DFT results

Formula	Symmetry	Case	Functional	Remark	Isotropic ³¹P hyperfine coupling a [MHz]	Axial ³¹P hyperfine coupling b (A∥ = a + 2b) [MHz]
cubic InP	F4̄3m, no. 216	In_P, charge +3, spin 1/2, about Cs symmetry, nucleus: P with 4 In at 2.54 to 2.56 Å, 7.39 Å from the atom with the most spin, mean of 2 alike	r2SCAN on HSE06 geometries	this charge is never the stable one; the isotropic part lacks core polarization	23.2	5.83